ordered HfS1.6Se0.4 (C2/m, no. 12) / r²SCAN+D3(BJ) / mean spacing of the layers: 5.967 Å